Simulation summary

At the B3LYP-D4/C-PCM level, Ta–O bond cleavage in TaO(OH)2-OTaO(OH)2 (a cluster model of Ta2O5) by OH⁻ in aqueous solution (microsolvated with 1 extra H2O, 1 mol·L⁻¹ etchant, hydrolysis mechanism) (remark: this method missed its lab check; the metal has fewer neighbors than in many solids, so may react far more easily than its film; the metal may hold too few waters; with so few waters the barrier may be far off; ωB97M-V's barriers on metals are below measured ones; forms with a further bridge, which can be much lower, were left out) shows a Gibbs energy rise at 25 °C (between the two points that set ωB97M-V's barrier) of 36.2 kJ/mol.
At the B3LYP-D4/C-PCM level, the aqueous cleavage of the Si-F bond of Si(OH)3-F by water (4 further explicit waters, in pure water, associative path) (remark: this method missed its lab check) shows a Gibbs energy rise at 25 °C (between the two points that set ωB97M-V's barrier) of 64.7 kJ/mol.
At the B3LYP-D4/C-PCM level, the aqueous cleavage of the Al-N bond of Al(NH2)2(NH3)-NHAl(NH2)2(NH3) (a cluster model of AlN) by HCl (3 further explicit waters, etchant at 1 mol/L, its parts already together, direct path with no adduct) (remark: this method missed its lab check; the metal has fewer neighbors than in many solids, so may react far more easily than its film; the metal may hold too few waters; ωB97M-V's barriers on metals are below measured ones; forms with a further bridge, which can be much lower, were left out) shows a Gibbs energy rise at 25 °C (between the two points that set ωB97M-V's barrier) of 111.5 kJ/mol.
According to B3LYP-D4/C-PCM, the aqueous oxidation of the Si-H bond of Si-H on the dimer of a nine-atom cage cut from Si(100) and capped with H (a cluster model of silicon) by peracetic acid with HF (3 additional explicit water molecules, 1 M preassociated etchant, single-step oxidation) (remark: this method missed its lab check) has a Gibbs energy rise at 25 °C (between the two points that set ωB97M-V's barrier) of 115.6 kJ/mol.
According to B3LYP-D4/C-PCM, the wet-etch Ti-N bond cleavage of Ti(NH2)3-NHTi(NH2)3 by aqueous H3PO4 (cluster model of a nitrogen-rich nitride of Ti) (pathway with the entering group first bound to the metal, at 1 M etchant with 3 more explicit waters) (remark: this method missed its lab check; the metal has fewer neighbors than in many solids, so may react far more easily than its film; the metal may hold too few waters; ωB97M-V's barriers on metals are below measured ones; forms with a further bridge, which can be much lower, were left out) has a Gibbs energy rise at 25 °C (between the two points that set ωB97M-V's barrier) of 26.7 kJ/mol.
According to B3LYP-D4/C-PCM, the aqueous oxidation of the Si-Si bond of SiH2F-SiH3 (a cluster model of silicon) by H2O2 with HF (3 further explicit waters, etchant at 1 mol/L, its parts already together, one-step oxidation) (remark: this method missed its lab check) has a Gibbs energy rise at 25 °C (between the two points that set ωB97M-V's barrier) of 67.7 kJ/mol.
At the B3LYP-D4/C-PCM level, the aqueous cleavage of the Si-N bond of Si(NHSiH3)(NH2)2-NHSiH3 (a cluster model of silicon nitride) by OH⁻ with N(CH3)4⁺ (3 further explicit waters, etchant at 1 mol/L, its parts already together, associative path) (remark: this method missed its lab check; ωB97M-V's Si-N barriers are far below those from measured etch rates) shows a Gibbs energy rise at 25 °C (between the two points that set ωB97M-V's barrier) of 74.4 kJ/mol.
According to B3LYP-D4/C-PCM, the aqueous cleavage of the Si-O bond of Si(OH)3-OH by H3PO4 (2 further explicit waters, etchant at 1 mol/L, associative path) (remark: this method missed its lab check) has a Gibbs energy rise at 25 °C (between the two points that set ωB97M-V's barrier) of 52.8 kJ/mol.
According to B3LYP-D4/C-PCM, the aqueous cleavage of the Si-O bond of Si(CH=CH2)(CH3)2-OSiH3 (a cluster model of a silylated oxide or low-k film) by water (direct pathway with no adduct intermediate, in pure water, 3 extra water molecules treated explicitly) (remark: this method missed its lab check) has a Gibbs energy rise at 25 °C (between the two points that set ωB97M-V's barrier) of 148.9 kJ/mol.
According to B3LYP-D4/C-PCM, the aqueous cleavage of the Si-Ge bond of SiH(OH)2-GeH3 (a cluster model of SiGe) by water (helped by H3PO4) (3 further explicit waters, etchant at 1 mol/L, associative path) (remark: this method missed its lab check; ωB97M-V's barriers for Ge and SiGe are far above those from measured etch rates) has a Gibbs energy rise at 25 °C (between the two points that set ωB97M-V's barrier) of 90.1 kJ/mol.
At the B3LYP-D4/C-PCM level, the aqueous cleavage of the Si-H bond of SiH(OH)2-H by water (3 further explicit waters, in pure water, associative path) (remark: this method missed its lab check) shows a Gibbs energy rise at 25 °C (between the two points that set ωB97M-V's barrier) of 106.7 kJ/mol.
At the B3LYP-D4/C-PCM level, the oxidation of the Si-Si bond in the silicon cluster model Si(SiH3)F2-SiH3 by H2O2 in aqueous solution (6 additional explicit water molecules, 1 M etchant, stepwise oxidation) (remark: this method missed its lab check) shows a Gibbs energy rise at 25 °C (between the two points that set ωB97M-V's barrier) of 51.2 kJ/mol.
At the B3LYP-D4/C-PCM level, the aqueous HF + HCl etch step that breaks the Si-N bond of the SiCN model cluster Si(CH3)(OH)2-NHSiH3 (3 more waters included explicitly, 1 mol dm⁻³ etchant with its components already associated, proceeds associatively) (remark: this method missed its lab check; ωB97M-V's Si-N barriers are far below those from measured etch rates) shows a Gibbs energy rise at 25 °C (between the two points that set ωB97M-V's barrier) of 39.6 kJ/mol.
At the B3LYP-D4/C-PCM level, the aqueous cleavage of the Si-O bond of Si(OH)F2-OH by H3PO4 with H3O⁺ (3 further explicit waters, etchant at 1 mol/L, its parts already together, associative path) (remark: this method missed its lab check) shows a Gibbs energy rise at 25 °C (between the two points that set ωB97M-V's barrier) of 31.8 kJ/mol.
According to B3LYP-D4/C-PCM, the aqueous oxidation of the Ge-Si bond of GeH2-Si on an edge of a ten-atom cage cut from silicon and capped with H, as on a (100) face, with Si elsewhere (a cluster model of SiGe) by H2O2 (3 further explicit waters, etchant at 1 mol/L, multistep oxidation) (remark: this method missed its lab check; ωB97M-V's barriers for Ge and SiGe are far above those from measured etch rates) has a Gibbs energy rise at 25 °C (between the two points that set ωB97M-V's barrier) of 134.5 kJ/mol.
According to B3LYP-D4/C-PCM, the aqueous cleavage of the Si-N bond of Si(OSiH3)3-NHSiH3 (a cluster model of silicon oxynitride) by HF with HCl (3 further explicit waters, etchant at 1 mol/L, its parts already together, associative path) (remark: this method missed its lab check; ωB97M-V's Si-N barriers are far below those from measured etch rates) has a Gibbs energy rise at 25 °C (between the two points that set ωB97M-V's barrier) of 37.9 kJ/mol.
At the B3LYP-D4/C-PCM level, the aqueous cleavage of the Si-C bond of Si(OH)2-CH2 in the ring Si(OH)2CH2(SiH2CH2) (a cluster model of SiC or SiCO) by OH⁻ (3 additional explicit H₂O, etchant at 1 mol L⁻¹, associative reaction path) (remark: this method missed its lab check) shows a Gibbs energy rise at 25 °C (between the two points that set ωB97M-V's barrier) of 57.3 kJ/mol.
According to B3LYP-D4/C-PCM, Al–O bond cleavage in Al(OH)F(H2O)-OAl(OH)2(H2O) (a cluster model of Al2O3) by H2O2 in aqueous solution with the reagent's O–O bond left intact (pathway with the entering group first bound to the metal, at 1 M etchant with 3 more explicit waters) (remark: this method missed its lab check; the metal has fewer neighbors than in many solids, so may react far more easily than its film; the metal may hold too few waters; ωB97M-V's barriers on metals are below measured ones; forms with a further bridge, which can be much lower, were left out) has a Gibbs energy rise at 25 °C (between the two points that set ωB97M-V's barrier) of 43.3 kJ/mol.
At the B3LYP-D4/C-PCM level, the aqueous cleavage of the Ge-Si bond of Ge(OH)2-Si on an edge of a ten-atom cage cut from silicon and capped with H, as on a (100) face, with Si elsewhere (a cluster model of SiGe) by HF2⁻ (3 further explicit waters, etchant at 1 mol/L, associative path) (remark: this method missed its lab check; ωB97M-V's barriers for Ge and SiGe are far above those from measured etch rates) shows a Gibbs energy rise at 25 °C (between the two points that set ωB97M-V's barrier) of 125.0 kJ/mol.
According to B3LYP-D4/C-PCM, the aqueous cleavage of the Sn-O bond of Sn(CH3)(OH)2-OSn(OH)2CH3 (a cluster model of a tin-oxo resist) by HF2⁻ with NH4⁺ (3 additional explicit water molecules, 1 M preassociated etchant, incoming ligand binds to the metal first) (remark: this method missed its lab check; the metal has fewer neighbors than in many solids, so may react far more easily than its film; the metal may hold too few waters; ωB97M-V's barriers on metals are below measured ones; forms with a further bridge, which can be much lower, were left out) has a Gibbs energy rise at 25 °C (between the two points that set ωB97M-V's barrier) of 27.7 kJ/mol.
At the B3LYP-D4/C-PCM level, the aqueous cleavage of the Si-N bond of SiCl(OH)2-NHSiH3 (a cluster model of nitride with leftover Cl) by two HF (3 further explicit waters, etchant at 1 mol/L, its parts already together, associative path) (remark: this method missed its lab check; ωB97M-V's Si-N barriers are far below those from measured etch rates) shows a Gibbs energy rise at 25 °C (between the two points that set ωB97M-V's barrier) of 54.4 kJ/mol.
At the B3LYP-D4/C-PCM level, the aqueous cleavage of the Si-O bond of Si(C2H5)(CH3)2-OSiH3 (a cluster model of a silylated oxide or low-k film) by water (helped by H3PO4) (extra explicit H2O: 3, etchant: 1 mol/L, pathway: direct, no adduct) (remark: this method missed its lab check) shows a Gibbs energy rise at 25 °C (between the two points that set ωB97M-V's barrier) of 107.0 kJ/mol.
According to B3LYP-D4/C-PCM, the aqueous oxidation of the Si-Ge bond of Si(OH)-Ge at a corner of a ten-atom cage cut from silicon and capped with H, as on a (111) face, with Si elsewhere (a cluster model of SiGe) by H2O2 (3 further explicit waters, etchant at 1 mol/L, multistep oxidation) (remark: this method missed its lab check; ωB97M-V's barriers for Ge and SiGe are far above those from measured etch rates) has a Gibbs energy rise at 25 °C (between the two points that set ωB97M-V's barrier) of 84.4 kJ/mol.
According to B3LYP-D4/C-PCM, the Ga-O bond-breaking step in the wet etch of Ga(OH)2(H2O)-OSi(OH)3 (cluster model of Ga silicate) by aqueous HF with H3O⁺ (3 additional explicit water molecules, 1 M preassociated etchant, incoming ligand binds to the metal first) (remark: this method missed its lab check; the metal has fewer neighbors than in many solids, so may react far more easily than its film; the metal may hold too few waters; ωB97M-V's barriers on metals are below measured ones; forms with a further bridge, which can be much lower, were left out) has a Gibbs energy rise at 25 °C (between the two points that set ωB97M-V's barrier) of 41.7 kJ/mol.
At the B3LYP-D4/C-PCM level, the aqueous cleavage of the Hf-O bond of HfF3-OSi(OH)3 (a cluster model of a silicate of Hf) by HF (3 further explicit waters, etchant at 1 mol/L, a path on which the metal first binds the new group) (remark: this method missed its lab check; the metal has fewer neighbors than in many solids, so may react far more easily than its film; the metal may hold too few waters; ωB97M-V's barriers on metals are below measured ones; forms with a further bridge, which can be much lower, were left out) shows a Gibbs energy rise at 25 °C (between the two points that set ωB97M-V's barrier) of 36.9 kJ/mol.
At the B3LYP-D4/C-PCM level, aqueous H2O2 oxidation of Si–H in Si(SiH3)(OH)2-H with HF present, a cluster model of Si (1 mol dm⁻³ preassociated etchant, 3 further water molecules treated explicitly, oxidation in more than one elementary step) (remark: this method missed its lab check) shows a Gibbs energy rise at 25 °C (between the two points that set ωB97M-V's barrier) of 86.5 kJ/mol.
According to B3LYP-D4/C-PCM, the aqueous cleavage of the Si-Sb bond of SiH2(OH)-SbH2 (a cluster model of antimony-doped silicon) by F⁻ with NH4⁺ (3 further explicit waters, etchant at 1 mol/L, its parts already together, associative path) (remark: this method missed its lab check; the vibrations don't confirm a saddle) has a Gibbs energy rise at 25 °C (between the two points that set ωB97M-V's barrier) of 46.5 kJ/mol.
According to B3LYP-D4/C-PCM, Si–Ge oxidation by HO2⁻(aq) in SiGe modeled as the Si(GeH3)(OH)2-GeH3 cluster (4 additional explicit water molecules, 1 M etchant, stepwise oxidation) (remark: this method missed its lab check; ωB97M-V's barriers for Ge and SiGe are far above those from measured etch rates) has a Gibbs energy rise at 25 °C (between the two points that set ωB97M-V's barrier) of 35.0 kJ/mol.
According to B3LYP-D4/C-PCM, the aqueous cleavage of the Si-O bond of Si(OSiH3)F2-OSiH3 (a cluster model of SiO2) by NH2OH (by its O) (3 further explicit waters, etchant at 1 mol/L, associative path) (remark: this method missed its lab check) has a Gibbs energy rise at 25 °C (between the two points that set ωB97M-V's barrier) of 61.0 kJ/mol.
At the B3LYP-D4/C-PCM level, the aqueous-phase attack of the H2F3⁻ ion that cleaves the Si–N bond of Si(NH2)2(OH)-N(SiH3)2 (a cluster representing silicon nitride) (3 additional explicit H₂O, etchant at 1 mol L⁻¹, associative reaction path) (remark: this method missed its lab check; probably overstates the barrier, as another protonated group would leave first; ωB97M-V's Si-N barriers are far below those from measured etch rates) shows a Gibbs energy rise at 25 °C (between the two points that set ωB97M-V's barrier) of 75.3 kJ/mol.
At the B3LYP-D4/C-PCM level, aqueous OH⁻ etching of the Si-O bond of Si(OH)3-OH (6 additional explicit H₂O, etchant at 1 mol L⁻¹, associative reaction path) (remark: this method missed its lab check) shows a Gibbs energy rise at 25 °C (between the two points that set ωB97M-V's barrier) of 71.3 kJ/mol.
At the B3LYP-D4/C-PCM level, W–N bond cleavage in WO2(OH)-NHWO2OH (a cluster model of an oxidized tungsten nitride surface) by H3PO4 in aqueous solution (pathway with the entering group first bound to the metal, at 1 M etchant with 3 more explicit waters) (remark: this method missed its lab check; the vibrations don't confirm a saddle; the metal has fewer neighbors than in many solids, so may react far more easily than its film; the metal may hold too few waters; ωB97M-V's barriers on metals are below measured ones; forms with a further bridge, which can be much lower, were left out) shows a Gibbs energy rise at 25 °C (between the two points that set ωB97M-V's barrier) of 28.0 kJ/mol.